DFT results

r2SCAN+rVV10 predicts that the reaction Zr-O + H2S → Zr-SH + H-O of one molecule with one Zr-O bond in ZrO2 glass (in the product state for one representative 2.13 Å Zr–O bond, attacked Zr initially coordinated by 7 O, leaving O by 3 Zr at 123° and 127° to that bond) (remark: a learned potential made the glass; other bonds change too; the molecule splits at another bond first; the attacked bond doesn't fully break) has a partial charge of the attacked zirconium from Bader analysis of 2.61 e, a Bader charge of the leaving oxygen of -1.38 e, a Bader charge of the molecule-derived S of -0.72 e and a transferred-H Bader charge of 0.63 e.